Calculated properties

r2SCAN ΔSCF on r2SCAN+rVV10 geometries gives a surface Zn atom (bonded to 5 O; 3.0 Å below the adsorbate-free surface's top heavy atom) beside reacted AlEt3 (split into C4H10Al (on O) and C2H5 (on Ga)) on pristine surface of amorphous InGaZnO4 (coverage 0.86 per nm²) (remark: its lab check passed, but had no case like this; one small patch, and a learned potential made the glass; its calibration, in a metal, may not carry over; other products may be lower) an EB(Zn 2p3/2) (adsorbate-free surface E_vac = 0, calibrated to one experimental line) of 1027.33 eV.